Calculations on rubidium chloride (P6_3/mmc, no. 194) with r2SCAN meta-GGA yield an E_form of -2.19 eV per atom. In the lab, RbCl (B1, Fm-3m) shows a formation enthalpy of -435.4 kJ/mol (298.15 K).

Calculations on ZnMg3O2S2 (Pmm2, no. 25) with DFT (PBEsol) (remark: doubtful) yield a hole effective mass mh* harmonically averaged over directions of 0.535 m_e.

With SevenNet-l3i5 (machine-learned potential), we obtain for Ti6ReMoNi4 intermetallic (I4/mmm, no. 139) an E_form of -0.41 eV per atom.

With r2SCAN+rVV10, we obtain for Mn2Ge (manganese germanide) (P6_3/mmc, no. 194) (biaxial ε∥ = +1%, (0001) plane) a volume of 13.8 Å^3/atom.

Calculations on MgCd2HgTe4 (magnesium cadmium mercury telluride) (P3m1, no. 156) with r2SCAN meta-GGA yield an average electron effective mass of 0.08 m_e.

Calculations on Ac2Cs2SeS3 (Pm, no. 6) (+1.6% uniaxial deformation along [100], cell otherwise fixed) with DD-RSH-CAM yield a calculated Eg^dir of 4.287 eV.

With LAK, we obtain for Mn2CSb (P63/mmc) an average DOS within approximately ±0.2 eV of the Fermi level of 0.521 states/eV per atom, a degree of spin polarisation around EF of -8.67 % and a maximum local spin moment of 2.970 μB.

Calculations on Tl2KRbBrCl3 (Pm, no. 6) with HSE06 hybrid DFT yield a ρ_calc of 4.181 g/cm3, an avg. NN distance rNN of 3.249 Å, a lattice parameter a of 8.077 Å, a unit-cell parameter b of 4.650 Å, a length of lattice vector c of 8.078 Å and a lattice angle β of the conventional cell of 109.6 degrees.

Calculations on AgHg2AlTe4 (I-42m) (at 3 GPa) with HSE06 hybrid DFT yield a lowest ω_opt(Γ) (< 0 if imaginary) of 19.75 cm^-1.

With HSE06 hybrid DFT, we obtain for tellurium trioxide (R-3c, no. 167) (biaxial ε∥ = -3%, (0001) plane) a calculated Eg^dir of 3.153 eV, a ΔE vs. the undeformed cell of 11.46 meV per atom and an average in-plane stress (tensile positive) of -5.160 GPa.

With r2SCAN meta-GGA, we obtain for Ga2In2AsP3 (P3m1, no. 156) (in the unit cell of In2Al2AsP3) an avg. NN distance rNN of 2.446 Å and a mean bond length between the Ga site and its 4 nearest neighbours of 2.434 Å.

With PET-OMat-S (machine-learned potential), we obtain for Sc4AgAl3 intermetallic (I4/mmm, no. 139) (remark: doubtful: it relaxed to a cell whose proportions differ from the given one's by over 8%; without LO-TO splitting) a highest phonon wavenumber at q = 0 (without LO–TO splitting) of 302 cm^-1.

With HSE06 hybrid DFT, we obtain for In2AlGaSe4 (indium aluminum gallium selenide) (I-42m, no. 121) a longitudinal wave speed cL in a polycrystal of 3.427 km/s, a transverse acoustic velocity vT in polycrystalline form of 2.089 km/s and a Debye temperature from elastic constants of 232.4 K.

With r2SCAN meta-GGA, we obtain for cubic LaAlO3 (Pm-3m) a static εr of 32.0. As measured, LaAlO3 (phase not stated) has a static permittivity of 25 (at microwave frequencies).

With RS-DDH, we obtain for ScAlN2 (scandium aluminum nitride) (I4_1/amd, no. 141) a calculated Eg^dir of 2.047 eV.

Calculations on CrAl intermetallic (Cmcm, no. 63) with PBEsol+SOC yield an average DOS within approximately ±0.2 eV of the Fermi level of 0.849 states/eV per atom, a maximum local spin moment of 0.600 μB and a maximum absolute m_orb over all atomic sites of 0.004 μB.